Computed values

[RPBE-D3(0) on r²SCAN+rVV10 geometries] one Ar atom on free-standing graphene with a four-atom hole (one C and its three neighbours) (remark: r2SCAN+rVV10 missed its lab check on the few such cases measured; partly strain, at r2SCAN+rVV10's lattice constant): energy relative to the free gas (at the transition state for passing through) = 5.87 eV
[rev-vdW-DF2 on r²SCAN+rVV10 geometries] one N₂ molecule on free-standing monolayer H-phase MoS₂ with a hole of one hexagonal ring (three Mo and three S columns) (remark: r2SCAN+rVV10 missed its lab check on the few such cases measured; the empty sheet may be in a higher spin state; one such state, which may not be the lowest): energy relative to the free gas (chemisorbed) = -0.79 eV